Compound & Symmetry & Case & Theory & Result \\
\hline
Ba₄Ga₂O₇ & P2₁/c & - & DFT-HSE06 & theoretical least direct gap 5.07 eV \\
Ti₄Ni₂O(100) surface & Fd3̄m & - & DFT-r2SCAN & adsorption energy of F by r2SCAN -2.787 eV \\
strontium yttrate (SrY₂O₄) & Pnma & Cd_{Y} center & the study of a defect (r2SCAN, against HSE06's band edges, with one trapped carrier's self-interaction removed) & defect's formation energy in mid-gap, under the growth that favours it -0.23 eV \\
Sc₆O₅(201̄) surface & C2/m & - & DFT-r2SCAN & work function 3.05 eV \\
Li₅ScO₄ & Pbca & ion: Cu, by: interstitial, directions: 1 & a search for hops corrected in HSE06 (with a learned potential, which alone relaxed some or all structures) & migration barrier for interstitial Cu along the easiest path, by HSE06 0.796 eV \\
Sr₁₅Cu₈ScO₂₄ & C2 & - & r2SCAN+U & largest atomic moment 0.54 μB; magnetisation 0.02 T; lead of parallel spins over the best other order -133 meV per magnetic atom \\
PKU-5 (Al4B6O15) & - & - & DFT-HSE06 & theoretical band gap 7.75 eV \\
cubic perovskite strontium titanium trioxide & - & Cuᵢ center & r2SCAN, against HSE06's band edges & defect's deepest level, from the nearer band edge 1.24 eV \\
Pb₃(BO₃)₂ & C2/m & - & DFT-r2SCAN & density 7.27 g/cm³; energy above competing phases 23 meV/atom; cohesive energy 5.33 eV/atom \\
Chevrel-phase YMo₆Se₈(112̄0) surface & - & - & RPBE & adsorption energy of H by RPBE 0.41 eV; adsorption energy of OH by RPBE -0.69 eV; adsorption energy of H less that of OH by RPBE 1.10 eV \\
spinel Y₂CdSe₄ & - & - & QSGW with the vertex & band gap by QSGW with the vertex 2.24 eV; least direct gap by QSGW with the vertex 2.24 eV \\
SrRu₂P₂ & I4/mmm & Hᵢ center & DFT-r2SCAN & change of the cell's net moment with one H atom added 0.00 μB \\